Computed values

Crystal  Space group  System  Theory  Remark  ΔE_f [eV]
YGa6  P4/nbm  neutral point defect Vac_{Ga} (3-fold site), 28-atom cell, Ga-rich  PBEsol  -  1.12
Y2Ir4GeSi3  P-4m2  neutral point defect Ge_{Ir} (site 2 of 3), 30-atom cell, from the pure elements  PBEsol  -  2.15
Ba2NiTe4O10Cl2  P-1  neutral Cl vacancy, 38-atom cell, from the pure elements  r2SCAN+rVV10  doubtful: it includes the strain energy of another functional's geometry  3.60
Fe3PtNi4  I4/mmm  neutral point defect Ni_{Pt}, 32-atom cell, from the pure elements  optB86b-vdW  doubtful: it includes the strain energy of another functional's geometry  0.40
KInP  C2/m  neutral point defect Vac_{P}, 36-atom cell, from the pure elements  SevenNet-l3i5 (machine-learned potential)  -  1.12
TiSnS4  P2221  neutral point defect S_{Sn}, 24-atom cell, from the pure elements  PBEsol  -  1.65
Ti3InN2  P63/mmc  neutral In vacancy, 48-atom cell, from the pure elements  OFR2  doubtful: it includes the strain energy of another functional's geometry  2.06
Ga7P4As3  Cm  neutral point defect Vac_{Ga} (site 6 of 7), 42-atom cell, from the pure elements  r2SCAN  doubtful  4.47
Sr2Pt3AuGe4  P-4m2  neutral point defect Vac_{Ge} (site 2 of 3), 30-atom cell, from the pure elements  HSE06  doubtful: it includes the strain energy of another functional's geometry  1.34
Ca2PtAu  Fm-3m  neutral Pt vacancy, 32-atom cell, from the pure elements  HSE06  doubtful: it includes the strain energy of another functional's geometry  1.59
Hf3Zr2CN4  R3m  neutral C-on-N antisite (site 2 of 4), 30-atom cell, from the pure elements  PBEsol  -  1.72
BeP2 (beryllium diphosphide)  P21/c  neutral point defect Cu_{i}, 24-atom cell, Be-rich  SG4  -  1.23
Cd4STe3  P-4m2  neutral point defect Vac_{Cd} (next to 2 S and 2 Te), 32-atom cell, from the pure elements  PBEsol  -  2.72
MgSc4C2S  P-6m2  neutral point defect Vac_{S}, 32-atom cell, from the pure elements  rev-vdW-DF2  doubtful: it includes the strain energy of another functional's geometry  4.64
Li3ClI2  Imm2  neutral Ar interstitial, 30-atom cell, from the pure elements  r2SCAN+rVV10  doubtful: it includes the strain energy of another functional's geometry  0.85
KIBr2  R-3m  neutral point defect I_{Br}, 28-atom cell, from the pure elements  LDA  doubtful: it includes the strain energy of another functional's geometry  0.24
SrPdIn  P31m  neutral point defect Pd_{Sr}, 27-atom cell, from the pure elements  PBEsol  doubtful  1.56
cesium silver iron chloride double perovskite  -  neutral point defect Ag_{i}, 40-atom cell, from the pure elements  MACE-MPA-0 (machine-learned potential)  not the ground state  0.96
Bi2Sb4Se3Te6  P3m1  neutral point defect Vac_{Sb} (site 2 of 4), 45-atom cell, from the pure elements  PET-OMat-S+D3(BJ) (machine-learned potential)  -  1.43
MgIrZn2O6  R3  neutral Ir vacancy, 40-atom cell, from the pure elements  r2SCAN  -  8.18
LaRuSn  C2/m  neutral point defect Vac_{Ru}, 36-atom cell, from the pure elements  HSE06  doubtful: it includes the strain energy of another functional's geometry  0.47
Pt3Cu5  R-3m  neutral point defect Pt_{Cu} (site 2 of 3), 32-atom cell, Cu-rich  HSE06  doubtful: it includes the strain energy of another functional's geometry  0.09
InGa6Sb7  P1  neutral point defect Vac_{Sb} (site 2 of 7), 28-atom cell, from the pure elements  mBEEF  doubtful: it includes the strain energy of another functional's geometry  2.62
NbW3S6Se2  P-6m2  neutral point defect W_{i}, 36-atom cell, from the pure elements  OFR2  doubtful: it includes the strain energy of another functional's geometry  1.95
TiSn3S5Se3  P1  neutral S vacancy (site 3 of 5), 24-atom cell, from the pure elements  rVV10  -  1.36
Ba2AuIn4Ge3  P-4m2  neutral point defect In_{Ba}, 30-atom cell, from the pure elements  PET-OMAD-S (machine-learned potential)  -  2.34
Hf3Cu4Si4  C2/m  neutral point defect H_{i}, 33-atom cell, from the pure elements  r2SCAN-L  doubtful: it includes the strain energy of another functional's geometry  0.64
MgAg2SiS4  I-42m  neutral Mg-on-Si antisite, 32-atom cell, from the pure elements  PET-OMat-S+D3(BJ) (machine-learned potential)  -  0.80
Zn12In  C2/m  neutral In-on-Zn antisite (site 3 of 3), 26-atom cell, In-rich  LDA  doubtful: it includes the strain energy of another functional's geometry  -0.02
InAlN2  Pmn21  neutral point defect N_{i}, 32-atom cell, from the pure elements  r2SCAN  -  4.08
Nb4Ir3Rh  Pmmm  neutral point defect Vac_{Ir} (next to 4 Ir and 8 Nb), 32-atom cell, from the pure elements  PET-OMAD-S (machine-learned potential)  -  3.10
AgInSeO5  C2/c  neutral point defect Vac_{O} (3-fold site), 32-atom cell, from the pure elements  HSE06  doubtful: it includes the strain energy of another functional's geometry  2.71